First-principles data

## cristobalite-like GeSe2 (space group I-42d), Ni on Ge's site
DD-RSH-CAM results
remark: this method missed its lab check on levels
zero phonon line (electron capture at charge -1): 1.70 eV
relaxation energy (electron capture at charge -1): 0.54 eV
mean phonon energy (electron capture at charge -1): 20 meV
lower bound on the Huang Rhys factor (electron capture at charge -1): 26.6
classical barrier to nonradiative capture (electron capture at charge -1): 0.63 eV
emission peak if radiative (electron capture at charge -1): 1.16 eV

## zinc-blende ZnS (space group F-43m), Cu on Zn's site
DD-RSH-CAM results
remark: this method missed its lab check on levels
zero phonon line (electron capture at charge 0): 1.79 eV
relaxation energy (electron capture at charge 0): 0.27 eV
mean phonon energy (electron capture at charge 0): 31 meV
lower bound on the Huang Rhys factor (electron capture at charge 0): 8.7
classical barrier to nonradiative capture (electron capture at charge 0): 2.16 eV
emission peak if radiative (electron capture at charge 0): 1.52 eV

## MgZnO2 (space group Pmc21), Pb on Mg's site, an ordered alloy
r2SCAN with HSE06 band edges results
zero phonon line (hole capture at charge 0): 1.97 eV
relaxation energy (hole capture at charge 0): 0.89 eV
classical barrier to nonradiative capture (hole capture at charge 0): 0.33 eV

## InAl3P4 (space group P-43m), Pb on In's site, an ordered alloy
DD-RSH-CAM results
remark: a lower state may be missing; this method missed its lab check on levels
zero phonon line (hole capture at charge 0): 1.96 eV
relaxation energy (hole capture at charge 0): 0.23 eV
mean phonon energy (hole capture at charge 0): 41 meV
lower bound on the Huang Rhys factor (hole capture at charge 0): 5.6
classical barrier to nonradiative capture (hole capture at charge 0): 3.28 eV
emission peak if radiative (hole capture at charge 0): 1.73 eV

## MgZnSe2 (space group P-4m2), Na on Zn's site, an ordered alloy
r2SCAN+rVV10 with HSE06 band edges results
remark: this method missed its lab check on levels
zero phonon line (electron capture at charge 0): 2.27 eV
relaxation energy (electron capture at charge 0): 0.45 eV
mean phonon energy (electron capture at charge 0): 27 meV
lower bound on the Huang Rhys factor (electron capture at charge 0): 16.7
classical barrier to nonradiative capture (electron capture at charge 0): 1.84 eV
emission width at 300 K (electron capture at charge 0): 0.37 eV

## MgZn7Se8 (space group F-43m), Co on Mg's site, an ordered alloy
r2SCAN with HSE06 band edges results
remark: this method missed its lab check on levels
zero phonon line (hole capture at charge -1): 2.35 eV
relaxation energy (hole capture at charge -1): 0.19 eV
mean phonon energy (hole capture at charge -1): 21 meV
lower bound on the Huang Rhys factor (hole capture at charge -1): 8.7
classical barrier to nonradiative capture (hole capture at charge -1): 6.24 eV
emission width at 300 K (hole capture at charge -1): 0.24 eV

## GaAl3P4 (space group P-43m), Zr on Al's site, an ordered alloy
HSE06 results
remark: this method missed its lab check on levels
zero phonon line (hole capture at charge 0): 1.60 eV
relaxation energy (hole capture at charge 0): 0.12 eV
emission peak if radiative (hole capture at charge 0): 1.48 eV
emission width at 300 K (hole capture at charge 0): 0.19 eV

## cubic SrTiO3 (space group Pm-3m), Mn on Sr's site
r2SCAN with HSE06 band edges results
remark: this method missed its lab check on levels
zero phonon line (electron capture at charge +2): 1.91 eV
relaxation energy (electron capture at charge +2): 1.26 eV
mean phonon energy (electron capture at charge +2): 75 meV
lower bound on the Huang Rhys factor (electron capture at charge +2): 16.7
classical barrier to nonradiative capture (electron capture at charge +2): 0.08 eV

## AlGaSb$_2$ (space group No. 115), iron substitutional on aluminum, an ordered alloy
r2SCAN+rVV10 with HSE06 band edges results
remark: this method missed its lab check on levels
zero phonon line (electron capture at charge 0): 0.58 eV
relaxation energy (electron capture at charge 0): 0.07 eV
emission width at 300 K (electron capture at charge 0): 0.14 eV

## Al7BN8 (space group Cm), Ag on B's site, an ordered alloy
DD-RSH-CAM results
zero phonon line (electron capture at charge -1): 3.51 eV
relaxation energy (electron capture at charge -1): 0.66 eV
mean phonon energy (electron capture at charge -1): 79 meV
lower bound on the Huang Rhys factor (electron capture at charge -1): 8.4
classical barrier to nonradiative capture (electron capture at charge -1): 3.08 eV
emission peak if radiative (electron capture at charge -1): 2.85 eV

## Al$_7$InN$_8$ (space group No. 8), palladium substitutional on aluminum, an ordered alloy, on the 2a site with 4 N neighbours at a mean 1.91 Å
DD-RSH-CAM results
zero phonon line (electron capture at charge 0): 2.66 eV
relaxation energy (electron capture at charge 0): 0.56 eV
mean phonon energy (electron capture at charge 0): 82 meV
lower bound on the Huang Rhys factor (electron capture at charge 0): 6.8
classical barrier to nonradiative capture (electron capture at charge 0): 1.99 eV
emission peak if radiative (electron capture at charge 0): 2.11 eV

## AlInP$_2$ (space group No. 115), hydrogen substitutional on phosphorus
r2SCAN with HSE06 band edges results
zero phonon line (electron capture at charge +2): 1.43 eV
relaxation energy (electron capture at charge +2): 0.53 eV
mean phonon energy (electron capture at charge +2): 48 meV
classical barrier to nonradiative capture (electron capture at charge +2): 0.38 eV
emission width at 300 K (electron capture at charge +2): 0.44 eV

## Al$_7$ScN$_8$ (space group No. 8), calcium substitutional on scandium, an ordered alloy
DD-RSH-CAM results
remark: a lower state may be missing; this method missed its lab check on levels
zero phonon line (electron capture at charge 0): 4.07 eV
relaxation energy (electron capture at charge 0): 0.88 eV
mean phonon energy (electron capture at charge 0): 73 meV
lower bound on the Huang Rhys factor (electron capture at charge 0): 12.0
classical barrier to nonradiative capture (electron capture at charge 0): 2.90 eV
emission peak if radiative (electron capture at charge 0): 3.19 eV

## zinc-blende AlP, lead substitutional on aluminum
HSE06 results
remark: this method missed its lab check on levels
zero phonon line (hole capture at charge 0): 1.95 eV
relaxation energy (hole capture at charge 0): 0.31 eV
mean phonon energy (hole capture at charge 0): 43 meV
lower bound on the Huang Rhys factor (hole capture at charge 0): 7.2
classical barrier to nonradiative capture (hole capture at charge 0): 2.18 eV
emission peak if radiative (hole capture at charge 0): 1.64 eV

## wurtzite ZnO (space group P63mc), interstitial Pt
r2SCAN with HSE06 band edges results
remark: a lower state may be missing
zero phonon line (hole capture at charge 0): 1.53 eV

## ZnInGaO4 (space group R3m), interstitial Co
HSE06 results
remark: a lower state may be missing; this method missed its lab check on levels
zero phonon line (hole capture at charge +1): 2.88 eV
relaxation energy (hole capture at charge +1): 1.04 eV
mean phonon energy (hole capture at charge +1): 58 meV
lower bound on the Huang Rhys factor (hole capture at charge +1): 17.9
classical barrier to nonradiative capture (hole capture at charge +1): 0.81 eV
emission peak if radiative (hole capture at charge +1): 1.84 eV

## ZrSiO$_4$ (space group No. 141), interstitial titanium atom
HSE06 results
remark: a lower state may be missing; this method missed its lab check on levels
zero phonon line (hole capture at charge +2): 3.36 eV
relaxation energy (hole capture at charge +2): 0.99 eV
mean phonon energy (hole capture at charge +2): 80 meV
lower bound on the Huang Rhys factor (hole capture at charge +2): 12.3
classical barrier to nonradiative capture (hole capture at charge +2): 1.43 eV
emission peak if radiative (hole capture at charge +2): 2.37 eV

## Al$_8$SbAs$_7$ (space group No. 216), barium substitutional on aluminum, an ordered alloy, on the 16e site with 4 As neighbours at a mean 2.48 Å
DD-RSH-CAM results
remark: a charge may not be stable; this method missed its lab check on levels
zero phonon line (electron capture at charge 0): 0.98 eV
relaxation energy (electron capture at charge 0): 0.22 eV
mean phonon energy (electron capture at charge 0): 27 meV
classical barrier to nonradiative capture (electron capture at charge 0): 0.64 eV
emission peak if radiative (electron capture at charge 0): 0.76 eV
emission width at 300 K (electron capture at charge 0): 0.26 eV

## Zn4SeS3 (space group P-43m), Zr on Zn's site, an ordered alloy
r2SCAN with HSE06 band edges results
zero phonon line (hole capture at charge +1): 1.63 eV
relaxation energy (hole capture at charge +1): 0.38 eV
mean phonon energy (hole capture at charge +1): 34 meV
lower bound on the Huang Rhys factor (hole capture at charge +1): 11.3
classical barrier to nonradiative capture (hole capture at charge +1): 1.03 eV
emission width at 300 K (hole capture at charge +1): 0.35 eV

## HfSiO4 (space group I41/amd), Au on Si's site
DD-RSH-CAM results
zero phonon line (hole capture at charge -2): 4.46 eV
relaxation energy (hole capture at charge -2): 1.17 eV
mean phonon energy (hole capture at charge -2): 68 meV
classical barrier to nonradiative capture (hole capture at charge -2): 2.32 eV
emission peak if radiative (hole capture at charge -2): 3.29 eV
emission width at 300 K (hole capture at charge -2): 0.71 eV

## 2H-MoS2 (space group P63/mmc), interstitial Zn
HSE06 results
remark: a lower state may be missing; this method missed its lab check on levels
zero phonon line (electron capture at charge +2): 0.78 eV
emission peak if radiative (electron capture at charge +2): 0.75 eV

## HfZrO4 (space group P21), Li on Hf's site, an ordered alloy
r2SCAN with HSE06 band edges results
zero phonon line (electron capture at charge -1): 3.88 eV
relaxation energy (electron capture at charge -1): 3.58 eV
classical barrier to nonradiative capture (electron capture at charge -1): 0.01 eV

## Si$_2$CN$_4$ (space group No. 41), interstitial iron atom
DD-RSH-CAM results
remark: a lower state may be missing; this method missed its lab check on levels
zero phonon line (hole capture at charge +1): 3.78 eV
relaxation energy (hole capture at charge +1): 2.36 eV
mean phonon energy (hole capture at charge +1): 89 meV
lower bound on the Huang Rhys factor (hole capture at charge +1): 26.5
classical barrier to nonradiative capture (hole capture at charge +1): 0.21 eV
emission peak if radiative (hole capture at charge +1): 1.42 eV